Calculated properties

HI* decomposition into H* + I* on molybdenum/silicon-terminated tetragonal MoSi2(110) | optB88-vdW//rev-vdW-DF2 (remark: the same calculation in rev-vdW-DF2 missed its lab check) | activation energy from the adsorbed reactant 0.13 eV | TS energy vs. gas-phase reactant -0.68 eV
the reaction Al(CH3)2Cl* → Al(CH3)Cl* + CH3* on Al-terminated θ-CuAl2(001) precovered with 3.8 (Cp) per nm², 1.83 nm² cell | r2SCAN+rVV10//rev-vdW-DF2 (remark: the same calculation in rev-vdW-DF2 missed its lab check on clean surfaces' barriers; the barrier may be far too high, as the path may not begin at the reactant's lowest pose; the layer rearranges into a higher form than its reference, and a lower one may exist; the search may have missed a lower arrangement of the layer; it binds differently on the clean surface; the clean surface's cell may differ in width) | change in transition-state energy from the clean surface, with both energies relative to the gas 1.78 eV
H-covered diamond(111), reaction SiH3(g) + H* → SiH4(g) (abstraction by a radical) at a surface C atom, 0.88 nm² cell | RPBE//r2SCAN+rVV10 (remark: not checked against measurements) | adsorption energy prior to reaction, negative for binding 0.07 eV | energy of the separated products relative to the separated reactants 0.34 eV | pre-desorption reaction energy, from separated reactants to adsorbed products 0.45 eV | ΔE_des of the gaseous product -0.12 eV
near-interface O vacancy in HfO2/GaAs(110), 0.8 Å into the amorphous HfO2 from interface 1, the upper (110) face of GaAs against HfO2, at a site bonded to 1 Ga + 2 Hf | TASK (remark: one site in one model; the glass itself may hold the carrier; not converged with the cell's size; the same calculation in HSE06 missed its lab check) | Fermi level position above the GaAs VBM where the stable charge state changes between 0 and -2 1.05 eV
non-crystalline In–Ga–Zn oxide with [In]:[Ga]:[Zn] = 2:1:3, In atom (bonded to 6 O; 3.30 Å from the defect) at interstitial H (charge -1; as H on metal; nearest metals Ga at 1.6 Å, In at 1.9 Å, Zn at 2.7 Å, Zn at 3.0 Å and Ga at 3.2 Å) | LAK on r2SCAN geometries (remark: such values missed their lab check, which had only other elements; a learned potential made the glass; usually not the lowest form at this charge) | ¹¹⁵In C_Q 225 MHz
amorphous In-Ga-O with In:Ga = 1:2, O atom (bonded to 3 In at 2.05 to 2.09 Å), defect-free, quenched sample 4 | LAK on r2SCAN geometries (remark: such values missed their lab check; a learned potential made the glass) | ¹⁷O NMR quadrupolar coupling parameter C_Q 3.96 MHz
GaF3 (amorphous), reaction Ga* + PMe3(g) → Ga(PMe3)* at a top Ga atom (originally bonded to 5 F), 1.39 nm² cell | RPBE//r2SCAN+rVV10 (remark: not checked against measurements; a state may be metastable; one site of one small amorphous model) | reaction energy of the ligand's uptake -1.05 eV
4H-carborundum, chlorine-on-carbon substitution next to a scandium-on-silicon substitution (ClC–ScSi), 4H polytype, charge +1, spin 1/2, on the quasi-cubic site of C and the quasi-cubic site of Si, about Cs symmetry, nucleus: Si with 3 C at 1.83 to 1.84 Å, 1 Cl at 2.53 Å and 2 Si at 2.60 to 2.61 Å, with the most spin | PBEsol on HSE06 geometries | spin-up minus spin-down electron count in the atom's Voronoi cell 0.288 electrons